Task: estimate the LAK on r2SCAN geometries result for an In atom (bonded to 5 O at 2.09 to 2.22 Å) in low-density amorphous structure of InGaZnO4 at 5.24 grams per cubic centimetre (undefected host, quenched structure no. 4) (remark: such values missed their lab check, which had only other elements; a learned potential made the glass).
Answer: nuclear quadrupole interaction constant C_Q(¹¹⁵In) 220 MHz